First-principles data

We ran DFT (r2SCAN) on La2In3Sn3 (Pmmm) and found that its intermediate-to-maximum principal plasma frequency ratio is 0.98, its solar absorptance of a flat surface is 26 %, its visible light transmittance of a film 10 nm thick is 23 %, its −ε$_{1}$/ε$_{2}$ at 633 nm is 0.80, its R(633 nm) is 72 % and its reflectance difference between polarizations at 633 nm is 2 points.

When FeSc$_{2}$Si$_{2}$ (#12) is calculated with DFT (r2SCAN), the intermediate-to-maximum principal plasma frequency ratio is 0.88, the solar absorptance of a flat surface is 48 %, the visible light transmittance of a film 10 nm thick is 29 %, the −ε$_{1}$/ε$_{2}$ at 633 nm is 0.00, the R(633 nm) is 50 % and the reflectance difference between polarizations at 633 nm is 4 points.